First-principles data

formula, system, functional, remark, average length of the stretching bonds [angstrom], "interatomic force constant along the bond axis, from the Cartesian Hessian [eV/Å²]", band composition (share of the assigned motion) [%]
(101)-oriented alpha-cristobalite SiO2 with 4.9 Q3 Si-OH surface sites per nm², "band of the Si-O stretch of OH bonded to Si (mixed with the motion of the slab's own bonds; 3 modes per cell) at the reacting site after the step Hf-O-H* + ZnEt2 → Hf-O-ZnEt* + C2H6 (earlier: HfCl4 binds at O-H and loses Cl as HCl, then H2O replaces the grafted group's Cl with OH, releasing HCl (three times)), 1.6 nm² per periodic cell", r2SCAN+rVV10, the product may have lower forms, 1.617, 27.8, 69